Compound, Space group, Method, Bulk modulus B0 [GPa]
trigonal Al6Pd5, P-3m1, r²SCAN, 153
MnAl7Ti8N16, P-1, r²SCAN, 269
cubic Laves phase Ir2Y, -, GGA-PBEsol, 219
hexagonal Pb3Zr5Te, P63/mcm, r²SCAN, 102
cubic ordered GaSb0.125As0.875, F-43m, r2SCAN+rVV10, 72
hexagonal Zr3GeN2, P63/mmc, r²SCAN, 193
orthorhombic PbK2Te2, Cmc21, r2SCAN+rVV10, 15
orthorhombic SnCu2Pt5, Pbam, r²SCAN, 215
orthorhombic Ga6Cu6Ca, Immm, r²SCAN, 110
D019 MoRh3, P63/mmc, r²SCAN, 297
rhombohedral RhNi3La2, R-3m, r²SCAN, 119
rhombohedral AgAsO3, R-3, r²SCAN, 128